Compound, Case, Theory, Remark, Ionization potential (IP) [eV]
BiSbSe2Te, "sheet, two layers, turned 180°, Se over Te", revPBE+D3(BJ), doubtful, 5.11
ZrS2, "sheet, two layers, parallel, S over Zr", PBE, -, 6.34
MoS2, "two-dimensional crystal, 180°-twisted bilayer, S-on-Mo stacking", HSE06, -, 5.87
GaSe, two-dimensional crystal, HSE06, -, 6.34
InGaSSe, "sheet, two layers, parallel, Se over In", PBE+rVV10L, doubtful, 6.19
MoTe2, "two-dimensional crystal, bilayer, one layer rotated by 180°, Te directly above Te", HSE06@PBE, -, 4.94
CdSc2Se4, "two-dimensional crystal, 2L, parallel, top-layer Se over bottom-layer Sc", PBE+D3(BJ), -, 5.45
PtSSe, "two-dimensional crystal, 180°-twisted bilayer, S-on-Pt stacking", PBE+D3(BJ), doubtful, 4.82
GeScSbSe4, "sheet, two layers, turned 180°, Se over Sb", LDA, -, 5.21
BiSbSTe2, "sheet, two layers, parallel, Te over S", PBE+D3(BJ), doubtful, 4.84
WTe2, "sheet, two layers, turned 180°, Te over a hollow", rev-vdW-DF2, -, 4.96
InGaSe2, "two-dimensional crystal, 180°-twisted bilayer, Se-on-In stacking", PBE+D3(BJ), doubtful, 5.76
InGaSeTe, "two-dimensional crystal, untwisted bilayer, Se facing a hollow of the other layer", LDA, doubtful, 5.00
Cd2AsI, "two-dimensional crystal, double layer, 180° relative rotation, I facing a hollow of the other layer", rSCAN, doubtful, 4.43
SnS2, "two-dimensional crystal, 2L, parallel, top-layer S over bottom-layer Sn", PBE+D3(BJ), -, 6.74
Bi2SSe2, "sheet, two layers, turned 180°, Se over Bi", PBE+D4, -, 5.64
Zn2PBr, "sheet, two layers, turned 180°, Br over P", RPBE, doubtful, 4.21
ZrSeTe, "sheet, two layers, turned 180°, Te over Zr", LDA, doubtful: the smearing may have much effect on the result, 5.64
WSSe, "sheet, two layers, parallel, Se over a hollow", LDA, doubtful, 5.70
PbBr2, "two-dimensional crystal, 2L, parallel, top-layer Br over bottom-layer Pb", HSE06@PBE, -, 7.52
InGaSTe, "sheet, two layers, parallel, S over Ga", r2SCAN+D3(BJ)-ATM, doubtful, 4.90
BN, "two-dimensional crystal, 2L, parallel orientation, N eclipsing N", LDA, -, 5.97
WSeTe, "two-dimensional crystal, untwisted bilayer, Se facing a hollow of the other layer", optB86b-vdW, doubtful, 4.12
WS2, "sheet, two layers, turned 180°, S over S", PBEsol0, -, 6.29
BiSbSe3, "two-dimensional crystal, bilayer, parallel stacking, Se above subsurface Se", LDA, doubtful, 5.67
TiS2, "two-dimensional crystal, 2L, parallel orientation, S eclipsing S", vdW-DF2, -, 6.16
InGaS2, "two-dimensional crystal, 2L, parallel orientation, S eclipsing S", HSE06@PBE, doubtful, 6.33
Zn2PI, "two-dimensional crystal, 180°-twisted bilayer, I-on-P stacking", PBE+D3, doubtful, 4.40
HfS2, "two-dimensional crystal, 2L, parallel, top-layer S over bottom-layer Hf", HSE06@PBE, -, 6.86
PbSe, "sheet, two layers, turned 180°, Pb over a hollow", LDA, doubtful, 6.14
CaCl2, "sheet, two layers, parallel, Cl over Cl", HSE06@PBE, -, 9.07
Zn2AsBr, "two-dimensional crystal, bilayer, one layer rotated by 180°, Br directly above Br", HSEsol, -, 4.71